{"compound": "Ga₄Al₂P₄S₃", "space_group": "Imm2, orthorhombic", "system": "(1 0 0) facet", "method": "r²SCAN", "γ_surf [J m⁻²]": 0.78}
{"compound": "Pt₂AlO₆", "space_group": "P4₂/mnm, tetragonal", "method": "r²SCAN", "enthalpy of formation [eV atom⁻¹]": -1.36}
{"compound": "GdScRuB₆", "space_group": "Pbam, orthorhombic", "method": "r²SCAN", "density ρ [g/cm3]": 6.70, "E_hull (compound itself excluded from the hull) [meV/atom]": -66, "cohesive energy per atom [eV atom⁻¹]": 6.54, "density of states at the Fermi energy [per eV per atom]": 0.10}
{"compound": "Sr₂PbSnO₆", "space_group": "P2₁/c, monoclinic", "method": "HSE06", "net magnetic moment μ [Bohr magnetons per atom]": 0.00}
{"compound": "ScHf2IrPt2SnBiSb", "space_group": "Imm2", "system": "gap: G0W0, wavelength: 365, period: 100, width: 30, height: 150", "method": "Meep, on r2SCAN with the gap of G0W0 from r2SCAN", "extinction ratio of the wire grid at 365 nm [dB]": 47.9, "wire-grid transmission for the passed polarisation at 365 nm [%]": 60}
{"compound": "AgHg₂GaSBr₃", "space_group": "P1̄, triclinic", "method": "a learned potential, on a structure that the potential relaxed and DFT didn't", "equilibrium volume V_0 from ML force field relaxation only (no DFT relaxation) [A^3/atom]": 26.37, "formation energy from a machine-learning potential on its own relaxed structure without DFT relaxation [eV atom⁻¹]": -0.541, "energy relative to competing phases from a machine-learning potential, on a geometry optimized with the potential but not with DFT [meV/atom]": 63}
{"compound": "AlB2-type YB2", "space_group": "P6/mmm", "method": "r²SCAN", "net transport spin polarization along the majority-spin direction [%]": 0.00, "lowest plasma frequency ω_p along any direction [eV]": 4.78, "ħω_p (largest principal component) [eV]": 5.40, "resistivity scaling figure of merit ρ_0 × λ [10⁻¹⁶ Ω m²]": 12.2, "resistivity–mean free path product along the most favorable axis [10⁻¹⁶ Ω m²]": 11.1, "ρλ figure of merit along the least favorable axis [10⁻¹⁶ Ω m²]": 15.1}
{"compound": "KAgGaAlO4", "space_group": "P21", "method": "r2SCAN+rVV10", "volume per atom [A^3/atom]": 13.8}
{"compound": "platinum diselenide (PtSe₂)", "space_group": "Fd3̄m, cubic", "experiment": "PtSe2 (P-3m1): density 9.53 g/cm³", "method": "HSE06", "calculated minimum direct band gap [eV]": 1.60, "density ρ [g/cm3]": 8.21, "E_hull (compound itself excluded from the hull) [meV/atom]": -129}
{"compound": "LiRu₇Rh₄", "space_group": "P3m1, trigonal", "method": "PBEsol", "rigidity modulus [GPa]": 126, "Young modulus [GPa]": 323}
{"compound": "Sr3WO6", "space_group": "P1", "method": "r2SCAN+U", "incompressibility [GPa]": 102}
{"compound": "Cs₂TlAs₃P₄", "space_group": "Cc, monoclinic", "method": "r2SCAN+rVV10", "density ρ [g/cm3]": 4.25, "E_hull (compound itself excluded from the hull) [meV/atom]": 25, "cohesive energy per atom [eV atom⁻¹]": 3.07}
{"compound": "Mg₂TaN₃", "space_group": "Cmc2₁, orthorhombic", "method": "r2SCAN, of the electrons alone, at long wavelengths", "linear birefringence": 0.084, "refractive index": 2.212}
{"compound": "CsKSb", "space_group": "R-3m", "method": "r2SCAN+rVV10", "volume per atom [A^3/atom]": 44.3}
{"compound": "Zr₃GeO₈", "space_group": "I4̄2m, tetragonal", "method": "r²SCAN", "rigidity modulus [GPa]": 64.1, "Young modulus [GPa]": 175}
{"compound": "Cu₃Au₃Nb₂Se₈", "space_group": "R3m, rhombohedral", "method": "r²SCAN", "net magnetic moment μ [Bohr magnetons per atom]": 0.00}
{"compound": "InWO4", "space_group": "C2/m", "system": "temperature: 600, bands: hse06, carriers: holes, doping: 19", "method": "AMSET without the carriers' screening of phonons (r2SCAN's bands fitted to HSE06's, with spin-orbit coupling)", "hole mobility at 600 K (AMSET) [cm² V⁻¹ s⁻¹]": 2, "AMSET hole mobility along the second-best axis at 600 K [cm² V⁻¹ s⁻¹]": 1, "relative contribution of polar optical phonons to hole scattering in the pure crystal at 600 K [%]": 98, "inverse hole lifetime due to polar phonons in the impurity-free crystal at 600 K [per ps]": 411.6, "μ_h (p = 10¹⁹ cm⁻³, 600 K, AMSET) [cm² V⁻¹ s⁻¹]": 2, "electrical conductivity σ computed with AMSET for 10¹⁹ cm⁻³ hole doping at 600 K [S/cm]": 3}
{"compound": "LaZnAl₃As₄O", "space_group": "P3m1, trigonal", "method": "PBEsol", "density ρ [g/cm3]": 4.66, "E_hull (compound itself excluded from the hull) [meV/atom]": 56}
{"compound": "LiLa3Y3Al3Se14", "space_group": "P3", "system": "(2-1-11) surface", "method": "r2SCAN+rVV10", "γ_surf [J m⁻²]": 0.73}
{"compound": "Li₂Si(CN₂)₃", "space_group": "R3̄c, rhombohedral", "method": "r2SCANh", "net magnetic moment μ [Bohr magnetons per atom]": 0.00}
{"compound": "Mo₄C₁₅O₃N₄Cl₈", "space_group": "Amm2, orthorhombic", "method": "r²SCAN", "width of the transparency window above the lowest plasmon [eV]": 0.21, "energy width of the hyperbolic regime [eV]": 1.92, "CIELAB chroma": 27, "perceptual lightness L*": 53, "colour coordinate a*": 27, "CIE b*": -1}
{"compound": "HgZnTe₂", "space_group": "I4̄2d, tetragonal", "system": "temperature: 600, bands: hse06, carriers: holes, doping: 19", "method": "strained cells' stresses (r2SCAN)", "longitudinal (P-wave) modulus fed into AMSET [GPa]": 70}
{"compound": "Sn3GeO6", "space_group": "R3", "method": "r²SCAN", "calculated minimum direct band gap [eV]": 3.15}
{"compound": "rhombohedral cesium germanium chloride", "space_group": "R3m, rhombohedral", "system": "carriers: holes", "method": "HSE06 with spin-orbit coupling where it matters, averaged at 300 K, over all directions", "average effective mass of holes with the HSE06 hybrid functional [m_e]": 0.25}